Calculated properties

1. ordered Cd0.5Hg0.25Mg0.25S (Pmm2, no. 25): GGA-PBEsol Debye temperature (elastic) 216.2 K
2. CuIr (R-3m, no. 166): GGA-PBEsol Debye temperature (elastic) 370.0 K
3. CdGaAlSeS2Te (P1): HISS Debye temperature (elastic) 255.0 K
4. ordered Sc0.6In0.2Al0.2N (R3m, no. 160): GGA-PBEsol Debye temperature (elastic) 741.6 K
5. TiNiSi-type PtTiGe: r²SCAN Debye temperature (elastic) 357.6 K
6. GaCu2Ti (P4/mmm, no. 123): GGA-PBEsol Debye temperature (elastic) 360.4 K
7. Zn2CuBS4 (I-4, no. 82): GGA-PBEsol Debye temperature (elastic) 431.8 K
8. ordered Cs0.25Rb0.75I2 (Cm, no. 8): r²SCAN Debye temperature (elastic) 74.36 K
9. VPdGa2 (P4/mmm): HSE Debye temperature (elastic) 365.8 K
10. VHfB4 (Pmma, no. 51), 2 + 2 superlattice: GGA-PBEsol Debye temperature (elastic) 818.6 K
11. ordered Sc0.5Al0.5N (Pmmm, no. 47): r²SCAN Debye temperature (elastic) 989.0 K
12. RbCsS (P4_2/mmc, no. 131): GAM Debye temperature (elastic) 113.3 K